orthorhombic MgZnSe₂ in Pmn2₁, No. 31; HSE06 hybrid DFT; computed direct gap Eg^dir: 2.98 eV